compound; symmetry; theory; bulk modulus B [GPa]
K₂Y₃BO₄N₂; R3̄m; DFT-r2SCAN; 93
Sc16Pt7Ge8; P1; DFT-r2SCAN; 94
K₃Sr₂Ca₂Bi₃F₂₀; I4₁/amd; DFT-r2SCAN; 72
GaAsO4; C2221; DFT-r2SCAN; 19
Zr₂NbC₃; Immm; DFT-r2SCAN; 258
Th₂Ta; I4/mcm; DFT-r2SCAN; 75
Pt₃Cu₄Be₁₆Ge; I4̄2m; DFT-r2SCAN; 162
Ba₂MgIr₂; C2/m; r2SCAN+rVV10; 48